Calculated properties

Formula  Case  Theory  Remark  Substitutional oxygen energy relative to the most stable oxygen state there [eV]  ΔE(O_i) relative to the most stable O state there [eV]
O diffusion along the coincidence interface of Mo(110) with two sheets of graphene  matched at 16:22 surface cells, rotated by 6.2°, graphene strained by -0.1% and -2.6%  r²SCAN+rVV10  the same calculation in r2SCAN missed its lab check; an idealized interface  0.76  0.00